Calculated properties

ordered In$_{0.5}$Ga$_{0.5}$P$_{0.25}$As$_{0.75}$ [P1, triclinic] was studied in r²SCAN, where its lattice parameter along the a axis equals 4.123 Å, its length of lattice vector b equals 7.168 Å and its c-axis length equals 13.65 Å.
Within r2SCAN+D3(BJ), Hf-site Zr in ScHfTe$_{4}$ [P2/m, monoclinic] (1 in 4) is found to have an energy of substitution of -0.19 eV.
CoNiAl$_{3}$ [Imm2, orthorhombic] was studied in MACE-MPA-0 (machine-learned potential), where its lowest zone-centre optic mode frequency (negative when imaginary) equals 94.46 cm-1.
Within LDA, a neutral missing S atom (next to 1 Ta and 2 W) in a sheet of TaW$_{2}$SnS$_{8}$ (36-atom cell, from the pure elements) (remark: doubtful: it includes the strain energy of another functional's geometry) is found to have a formation energy of 3.44 eV.
VW$_{2}$ [I4/mmm, tetragonal] was studied in r2SCAN+rVV10, where its density of states within about 0.4 eV of the Fermi energy equals 0.501 states/eV per atom.
The (100) face of ordered Hg$_{0.2}$Zn$_{0.8}$Te [I$\bar{4}$m2, tetragonal] (4.4 Å film) was studied in GGA-PBEsol, where its ionization potential (IP) equals 5.12 eV.
The (010) surface of Ca3Ga2Ge2 [Immm] (8.9 Å film) was studied in LDA, where its calculated band gap E$_{g}$ equals 0.00 eV.
Within r²SCAN, delta-Pd$_{2}$Al$_{3}$ is found to have a density of states within about 0.4 eV of the Fermi energy of 0.224 states/eV per atom.